Simulation summary

We ran DFT (PBE) on Sn2Al (space group I4/mmm) and found that its density of states within about 0.2 eV of the Fermi energy is 0.582 states/eV per atom.
We ran WC on Ag2CuSn (space group P21/m) ((010) plane strained biaxially by -2.25%) and found that its density of states within about 0.2 eV of the Fermi energy is 0.256 states/eV per atom.
When PdPtNi2O4 (space group C2/m) is calculated with DFT-LDA, the density of states within about 0.2 eV of the Fermi energy is 0.674 states/eV per atom.
When Co2CuAl2 (space group R3m) (on the lattice of Ag2CuAl2) is calculated with DFT (PBEsol), the density of states within about 0.2 eV of the Fermi energy is 0.869 states/eV per atom, the spin polarization around the Fermi energy is -53.03 %, the largest single-site spin moment (m_max) is 1.868 μ_B, the polarization-averaged intraband plasma energy is 5.606 eV, the ħω_p,ab is 5.671 eV and the c-axis Drude plasma frequency is 5.473 eV.
We ran revPBE on KGeAsI2 (space group P-6m2) (under an applied pressure of 1.5 GPa) and found that its density of states within about 0.2 eV of the Fermi energy is 1.173 states/eV per atom.
We ran r2SCAN meta-GGA on IrCo2NiAl4 (space group Pmmm) (-2.25% biaxial strain in the (001) plane, other dimensions held) and found that its density of states within about 0.2 eV of the Fermi energy is 0.284 states/eV per atom, its spin polarization around the Fermi energy is 27.14 % and its largest single-site spin moment (m_max) is 0.738 μ_B.
When ordered Hf0.25Ti0.75Si0.5Ge0.5 (space group Pm) ([100] axis strained uniaxially by -1.2%) is calculated with DFT (PBE), the density of states within about 0.2 eV of the Fermi energy is 0.292 states/eV per atom, the strain energy per atom is 1.752 meV per atom and the σ (uniaxial, tension positive) is -2.925 GPa.
When RuIr (space group C2/m) is calculated with SCAN, the density of states within about 0.2 eV of the Fermi energy is 0.837 states/eV per atom and the ⟨v_F⟩ is 6.823 10⁵ m/s.
When CrPbO4 (space group Cmmm) is calculated with LAK, the density of states within about 0.2 eV of the Fermi energy is 0.335 states/eV per atom, the spin polarization around the Fermi energy is 100 % and the largest single-site spin moment (m_max) is 2.250 μ_B.
We ran r2SCAN meta-GGA on ordered Ta0.2Nb0.8C (space group R-3m) (same cell size and shape as TaNb4N5) and found that its density of states within about 0.2 eV of the Fermi energy is 0.354 states/eV per atom.
When Nb2ZrTi2N5 (space group Cm) is calculated with rev-vdW-DF2, the density of states within about 0.2 eV of the Fermi energy is 0.401 states/eV per atom.
We ran DFT-LDA on WHfO4 (space group Cmmm) and found that its density of states within about 0.2 eV of the Fermi energy is 0.759 states/eV per atom.
In experiments on Ge (Fd-3m), the shear modulus is 55 GPa (polycrystal, 298 K) and the Young's modulus is 131.6 GPa (isotropic aggregate from single-crystal data). When simple cubic Ge is calculated with DFT (PBEsol), the density of states within about 0.2 eV of the Fermi energy is 0.460 states/eV per atom, the ⟨v_F⟩ is 14.43 10⁵ m/s, the Hill-averaged shear modulus G_H is 25.52 GPa, the isotropic Young's modulus in the Voigt–Reuss–Hill (VRH) scheme is 69.09 GPa, the C11 is 169.3 GPa and the C12 is 33.35 GPa.
When hcp Ag (space group P63/mmc) is calculated with revPBE+D3(BJ), the density of states within about 0.2 eV of the Fermi energy is 0.282 states/eV per atom and the ⟨v_F⟩ is 13.21 10⁵ m/s.
When Nb2SiC (space group P4/mmm) (-1% biaxial strain in the (001) plane) is calculated with r2SCAN meta-GGA, the density of states within about 0.2 eV of the Fermi energy is 0.487 states/eV per atom and the ⟨v_F⟩ is 6.190 10⁵ m/s.
When Co2AgCu2 (space group R-3m) is calculated with PW91, the density of states within about 0.2 eV of the Fermi energy is 0.545 states/eV per atom, the spin polarization around the Fermi energy is -45.76 % and the largest single-site spin moment (m_max) is 1.690 μ_B.
When NbV (space group Cmmm) (+2.25% [100]/[001] shear strain) is calculated with r2SCAN meta-GGA, the density of states within about 0.2 eV of the Fermi energy is 1.506 states/eV per atom, the ⟨v_F⟩ is 4.167 10⁵ m/s, the strain energy per atom is 0.072 meV per atom and the shearing stress (τ) is 0.069 GPa.
When PtCo3Si4 (space group Amm2) is calculated with r2SCAN meta-GGA, the density of states within about 0.2 eV of the Fermi energy is 0.302 states/eV per atom, the spin polarization around the Fermi energy is -44.83 % and the largest single-site spin moment (m_max) is 0.802 μ_B.
When OsFe3B4 (space group Pm) ((001) plane strained biaxially by +1%) is calculated with DFT (PBE), the density of states within about 0.2 eV of the Fermi energy is 0.746 states/eV per atom, the spin polarization around the Fermi energy is -57.40 %, the largest single-site spin moment (m_max) is 1.695 μ_B, the strain energy per atom is 2.034 meV per atom and the mean in-plane stress σ_∥ (positive = tensile) is 3.819 GPa.
We ran DFT (PBE) on Lu2PN (space group P4/mmm) and found that its density of states within about 0.2 eV of the Fermi energy is 0.064 states/eV per atom.
We ran WC on HfTa2NbN4 (space group Cmmm) (under an applied pressure of 6 GPa) and found that its density of states within about 0.2 eV of the Fermi energy is 0.378 states/eV per atom.
When TiPdSi2 (space group P21/m) ((100) plane strained biaxially by +1.6%) is calculated with revPBE, the density of states within about 0.2 eV of the Fermi energy is 0.351 states/eV per atom.
When unstrained MnSi (cubic B20, P213) is measured, the ordered moment is 0.4 μB (for Mn, helimagnetic ordered state). We ran DFT (PBEsol) on FeSi-type MnSi ([110] axis strained uniaxially by +3%) and found that its density of states within about 0.2 eV of the Fermi energy is 0.685 states/eV per atom, its spin polarization around the Fermi energy is -46.24 % and its largest single-site spin moment (m_max) is 1.075 μ_B.
We ran WC on ZrN (space group P63/mmc) (+1.6% biaxial strain in the (0001) plane) and found that its density of states within about 0.2 eV of the Fermi energy is 0.255 states/eV per atom.